DFT results

the ordered W0.5Mo0.5Ge(11-20) surface (P-6m2) (film 6.3 angstroms in thickness) was studied in r2SCAN, where its calculated band gap equals 0.00 eV. Within HSE06, the (100) surface of BaPt2Ga2 (P4/nmm) (4.4 Å film) is found to have a calculated band gap of 0.00 eV. MgBa (P4/mmm) was studied in PBEsol, where its calculated band gap equals 0.00 eV. Within HISS, LaNiAgSi2 (P4/nmm) is found to have a calculated band gap of 0.00 eV.